DFT results

Task: estimate the PW6B95-D3(BJ)//ωB97X-D3(BJ) result for the reactant adduct in the vapor-phase ligand-exchange step MoO2F2 + AlH3 → MoH(O)2F + AlH2F (2S+1 = 1) (remark: not checked against measurements).
Answer: ΔH(298 K) relative to separated reactants -128.2 kJ/mol